Calculated properties

When a (100)-oriented surface of TiIrAl$_2$ (I$\bar{4}$m2) (5.8 Å film) is calculated with vdW-DF-cx (remark: doubtful: it includes the strain energy of another functional's geometry), the surface energy is 2.28 J/m2.
When the (10-11) surface of Hf5N4 (R-3m) (8.2 Å film) is calculated with PBEsol (remark: doubtful: the cells may differ in a second way, such as a distortion that only some of them made, so their differences needn't come from the stated change), the surface energy is 2.34 J/m2.
When the (100) surface of CaCo2P2 (P4/nmm) (3.8 Å film) is calculated with PBEsol+SOC, the surface energy is 1.29 J/m2.
We ran HSE06 on a (100)-oriented surface of In$_5$P$_3$As$_2$ (C2) (14.1 Å film) (remark: doubtful: it includes the strain energy of another functional's geometry) and found that its surface energy is 0.89 J/m2.
When the (311) surface of VIr3 (Pm-3m) (5.7 Å film) is calculated with PBEsol, the surface energy is 3.63 J/m2.
When the (100) surface of Si7C (I-42m) (10.3 Å film) is calculated with Tersoff (force field), the surface energy is 2.22 J/m2.
When a (100)-oriented surface of Ta$_3$Mo$_5$ (I4/mmm) (6.7 Å film) is calculated with r²SCAN, the surface energy is 3.10 J/m2.
We ran AM05 on a (001)-oriented surface of WPt$_3$ (Pmmn) (9.7 Å film) (remark: doubtful: it includes the strain energy of another functional's geometry) and found that its surface energy is 2.31 J/m2.
We ran PET-OMat-S (machine-learned potential) on a (001)-oriented surface of Ti$_4$Mo$_3$ (C2/m) (10.4 Å film) and found that its surface energy is 2.21 J/m2.
When the (11-20) surface of In2Ga3PSb4 (R3m) (6.5 Å film) is calculated with rev-vdW-DF2 (remark: doubtful: it includes the strain energy of another functional's geometry), the surface energy is 0.46 J/m2.
We ran PBEsol on a (100)-oriented surface of AgCd$_2$GaS$_4$ (I$\bar{4}$2m) (14.4 Å film) and found that its surface energy is 0.67 J/m2.
When the (010) surface of SrMn2F6 (C2/m) (8.1 Å film) is calculated with r2SCAN+rVV10 (remark: not the ground state; doubtful: it includes the strain energy of another functional's geometry), the surface energy is 0.54 J/m2.
We ran PET-MAD-S 1.6 (machine-learned potential) on a (11$\bar{2}$0)-oriented surface of Sc$_4$Ru$_2$ZnGa (R$\bar{3}$m) (9.1 Å film) and found that its surface energy is 1.57 J/m2.
When a (101)-oriented surface of FePt$_2$ (I4$_1$/amd) (7.6 Å film) is calculated with PET-OMat-S (machine-learned potential), the surface energy is 2.28 J/m2.
When a (100)-oriented surface of La$_2$NTe (P4/nmm) (9.4 Å film) is calculated with r²SCAN, the surface energy is 0.67 J/m2.
When a (0001)-oriented surface of C40 tantalum digermanide (6.7 Å film) is calculated with PBEsol, the surface energy is 2.04 J/m2.
When a (11$\bar{2}$0)-oriented surface of Pt$_2$AuCu (R$\bar{3}$m) (12.4 Å film) is calculated with r²SCAN, the surface energy is 1.85 J/m2.
When the (100) surface of CuZrP2 (P4/nmm) (7.1 Å film) is calculated with HSE06 (remark: doubtful: it includes the strain energy of another functional's geometry), the surface energy is 1.50 J/m2.
We ran MACE-MPA-0 (machine-learned potential) on a (100)-oriented surface of Mg$_2$ScZn (I4/mmm) (4.5 Å film) and found that its surface energy is 0.92 J/m2.
When the (10-11) surface of Ni2Se3 (R-3c) (7.5 Å film) is calculated with PET-OMat-S (machine-learned potential), the surface energy is 0.55 J/m2.
When a (100)-oriented surface of In$_3$PAs$_2$ (Imm2) (8.5 Å film) is calculated with WC (remark: doubtful: it includes the strain energy of another functional's geometry), the surface energy is 0.58 J/m2.
We ran PBEsol on a (110)-oriented surface of Ti$_3$Ru$_2$Pt (P4/mmm) (8.8 Å film) and found that its surface energy is 2.11 J/m2.
When a (010)-oriented surface of RuRhTe$_4$ (P2$_1$/c) (12.8 Å film) is calculated with r2SCAN+rVV10 (remark: doubtful: it includes the strain energy of another functional's geometry), the surface energy is 0.85 J/m2.
We ran HSE06 on a (100)-oriented surface of LaRh$_2$P$_2$ (I4/mmm) (4.1 Å film) (remark: doubtful: it includes the strain energy of another functional's geometry) and found that its surface energy is 1.58 J/m2.